Computed values

Crystal & Symmetry & Method & Cu 3d PDOS at E_F (states/eV/Cu atom) & Te 5s PDOS at E_F (states/eV/Te atom) & Te 5p PDOS at E_F (states/eV/Te atom) & Se 4p PDOS at E_F (states/eV/Se atom) & S 3p PDOS at E_F (states/eV/S atom) \\
\hline
Cu4Te2SeS & I-42m & r²SCAN & 0.39 & 0.016 & 0.96 & 0.70 & 0.49 \\